First-principles data

substitutional F at the Se site in a freestanding 2H-WSe2 monolayer under a tensile biaxial strain of 2% / r2SCAN+rVV10 (remark: not checked against measurements) / neutral defect formation energy referenced to F2 gas and solid Se: -0.41 eV
CO on S's site in free-standing monolayer 1T-SnS2 / hybrid DFT (HSE06) (remark: not checked against measurements) / formation energy when neutral (from graphite, O2 gas and α-S): 1.00 eV
Co on Zr's site in free-standing monolayer 1T-ZrSe2 / rev-vdW-DF2 (remark: depends on the cell's size; a carrier spreads over the cell; not checked against measurements) / formation energy when neutral (from hcp Co and hcp Zr): 4.37 eV
Si substitutional at the Se site of freestanding single-layer GaSe / hybrid DFT (HSE06) (remark: a lower bound, as the guest's own compounds aren't counted; not checked against measurements) / energy of formation when neutral, gallium-rich, taking silicon from its diamond-structure crystal: 1.54 eV / energy of formation when neutral, selenium-rich, taking silicon from its diamond-structure crystal: 2.96 eV
vanadium on Mo's site beside O on Se's site in free-standing monolayer 2H-MoSe2 / r2SCAN+rVV10 (remark: not checked against measurements) / formation energy when neutral (from bcc V, O2 gas, bcc Mo and solid Se): -1.62 eV
substitutional Sc on the S site in freestanding 2H-MoS2 monolayer / rev-vdW-DF2 (remark: not checked against measurements) / formation energy when neutral, from hcp Sc and α-S: 1.78 eV
Mo_N defect in a freestanding h-BN monolayer / rev-vdW-DF2 (remark: depends on the cell's size; not checked against measurements) / formation energy when neutral (from bcc Mo and N2 gas): 10.28 eV